First-principles data

When Sr replacing Ag (SrAg) in Ag₂CdSiSe₄ (space group I-42m) (in the growth regime where the defect forms most readily) is calculated with r2SCAN+rVV10 with HSE06 band edges, the defect formation energy at mid-gap is 1.32 eV.
We ran r2SCAN+rVV10 with HSE06 band edges on As replacing Se (AsSe) in Ga₂TeSe₄ (space group I4/m) (in the growth regime where the defect forms most readily) and found that its defect formation energy at mid-gap is 0.93 eV.
When a vacant C site (VC) in C₉H₁₀N₄S₂ (space group P-1) (2i site at (0.09, 0.72, 0.44), in equilibrium with the host's decomposition products) is calculated with r2SCAN+rVV10 with HSE06 band edges, the defect formation energy at mid-gap is 0.48 eV.
When a vacant Ti site (VTi) in TiSnO₄ (space group Cm) (2a (0, 0, 0), allowed μ_i giving the lowest defect ΔH_f) is calculated with r2SCAN with HSE06 band edges, the defect formation energy at mid-gap is 5.13 eV.